DFT results

* RbH2S3 [C2]: HSE06 calculated bandgap 3.1 eV
* BaSrYTaO6 [Pc]: HSE06 calculated bandgap 5.3 eV